Computed values

Ga4NPAs2 (space group P-4m2); MACE-MPA-0 (machine-learned potential); formation energy: -0.2 eV per atom
alpha-tetrathiafulvalene (C6H4S4); HSE06+D3(BJ) (remark: doubtful); electron effective mass: 1.29 electron masses
W2Mo2Se3Te5 (space group Cm); evGW0@r2SCAN; computed band gap: 1.3 eV
monoclinic SnReS4 (space group C2/m); rSCAN; density of states within about 0.2 eV of the Fermi level: 0.322 states/eV per atom; spin polarisation near the Fermi level: 51.09 %; largest spin moment on one atom: 2.168 μB
Pb7S3SeTe3 (space group R3m); LAK; computed smallest direct gap: 0.737 eV
rhombohedral ZrNb3Os (space group R3m); LDA (remark: doubtful: it includes the strain energy of another functional's geometry); formation energy: -0.1 eV per atom
orthorhombic V3IrRh (space group Cmcm); r²SCAN; density of states within about 0.4 eV of the Fermi level: 0.969 states/eV per atom; energy relative to the Cmmm order: -0.142 meV/atom
hexagonal LaF3 (space group P6_3/m); HSE06; computed band gap: 9.9 eV; vs lab value: LaF3 (P-3c1): band gap 9.7 eV
LaY2Co2B2N3 (space group I4/mmm); PET-OMat-S (machine-learned potential); shear modulus (Hill average): 88.45 GPa; Young's modulus (Hill average): 225.1 GPa; elastic constant C11: 270.3 GPa; elastic constant C12: 116.2 GPa; elastic constant C13: 109.1 GPa; elastic constant C33: 273.9 GPa
cubic USn (space group Pm-3m); HSE03; magnetic moment: 1.7 μB per atom
orthorhombic Fe2Ni (space group Immm); PBEsol+DMFT; largest lasting moment of a d shell in the paramagnet: 1.605 μB; largest instantaneous moment of a d shell: 2.307 μB; mass enhancement of the quasiparticles: 3.392
Ag8SF6 (space group R-3); r²SCAN; lattice constant a: 9.132 Å; lattice constant c: 9.907 Å; density: 7.026 g/cm³; mean distance to the nearest neighbour: 2.210 Å